HfB2 (0001) on an Ir (111) substrate; r2SCAN+rVV10; work of separation W_sep: 6.38 J/m²; closest atomic contact across the interface: 2.57 Å; contact potential difference: -0.81 eV
Cr3Si/InGaAs2 (001) stack; r2SCAN with HSE06 band edges (remark: this method failed a lab check: a barrier's change between two contacts on one III–V crystal; this method failed a lab check: a barrier's change between two nitrides or other such compounds on Si or Ge); Schottky barrier to the conduction band: -0.04 eV; Schottky barrier to the valence band: 0.56 eV